formula & space group & system & method & remark & result \\
\hline
diamond cubic Si & - & pair made of a substitutional gold dopant and the sodium interstitial, in its lowest form at each charge & DD-r2SCAN & the spin is unsure & ε(1+/0) − E$_v$ 0.30 eV; rate of change with pressure of E$_T$ − E$_V$ for the (+1/0) level -5 meV/GPa; pressure coefficient of the depth of the (+1/0) charge transition level below the conduction band edge -12 meV/GPa \\
α-quartz GeO$_2$ & - & titanium substituting for germanium, net spin 1 μB at charge +1 and 0 μB at charge 0 & DD-r2SCAN & the same atoms are lower as another defect & ε(1+/0) − E$_v$ 1.49 eV; E$_c$ − ε(1+/0) 6.33 eV \\
ferroelectric orthorhombic HfO$_2$ & - & tungsten substituting for hafnium, net spin 3 μB at charge -1 and 2 μB at charge -2 & r²SCAN & one charge is never the lowest (negative U); this method missed its lab check & ε(1−/2−) − E$_v$ 4.33 eV; E$_c$ − ε(1−/2−) 0.61 eV \\
baddeleyite (ZrO$_2$) & - & lead substituting for zirconium, net spin 0 μB at charge 0 and 1 μB at charge -1 & r²SCAN & one charge is never the lowest (negative U); this method missed its lab check & ε(0/1−) − E$_v$ 2.48 eV; E$_c$ − ε(0/1−) 1.67 eV \\
α-BeO & - & erbium substituting for beryllium & r2SCAN with HSE06 band edges & the host's gap may be too narrow; this method missed its lab check; 4f levels left out & ε(0/1−) − E$_v$ 8.27 eV; E$_c$ − ε(0/1−) 1.29 eV \\
Nb_Mo+O_Se complex, two substituents on neighbouring sites, in isolated free-standing monolayer 2H-MoSe$_2$ & - & - & HSE & such values missed their lab check & ε(0/1−) − E$_v$ 0.66 eV; E$_c$ − ε(0/1−) 1.32 eV; absolute (0/-1) transition level (vacuum level = 0) -5.06 eV \\
alpha-quartz SiO$_2$ & - & pair made of fluorine substituting for oxygen and magnesium substituting for silicon, net spin 1 μB at charge 0 and 0 μB at charge -1 & HISS & this method missed its lab check & ε(0/1−) − E$_v$ 2.56 eV; E$_c$ − ε(0/1−) 6.41 eV \\
w-AlN & - & pair made of sulfur substituting for nitrogen and silicon substituting for aluminum, in its lowest form at each charge & HSE & not checked against measurements & ε(1+/0) − E$_v$ 4.29 eV; rate of change with pressure of E$_T$ − E$_V$ for the (+1/0) level 15 meV/GPa; pressure coefficient of the depth of the (+1/0) charge transition level below the conduction band edge 29 meV/GPa \\
4H-SiC & - & vanadium substituting for silicon, in its lowest form at each charge & r²SCAN & its two charges lie on unlike sites or axes; not checked against measurements & ε(1+/0) − E$_v$ 0.96 eV; rate of change with pressure of E$_T$ − E$_V$ for the (+1/0) level 10 meV/GPa; pressure coefficient of the depth of the (+1/0) charge transition level below the conduction band edge -8 meV/GPa \\
β-Ga2O3 & C2/m & Li on Ga's site next to Ti on Ga's site, in its lowest form at each charge & HSE & not checked against measurements & ε(1+/0) − E$_v$ 1.02 eV; rate of change with pressure of E$_T$ − E$_V$ for the (+1/0) level -11 meV/GPa; pressure coefficient of the depth of the (+1/0) charge transition level below the conduction band edge 58 meV/GPa \\
ordered Mg$_{0.5}$Zn$_{0.5}$O & Pmc2$_1$ & phosphorus interstitial, an ordered alloy & r2SCAN with HSE06 band edges & a lower state may be missing; a charge may not be stable; the host's gap may be too narrow & ε(0/1−) − E$_v$ 3.84 eV; E$_c$ − ε(0/1−) 0.03 eV \\
zinc-blende AlP & - & platinum substituting for aluminum & DD-RSH-CAM & spin-orbit coupling matters here, and is left out; less sure for a partly filled d or f shell & ε(1+/0) − E$_v$ 0.86 eV; E$_c$ − ε(1+/0) 1.62 eV; ε(0/1−) − E$_v$ 1.29 eV; E$_c$ − ε(0/1−) 1.20 eV \\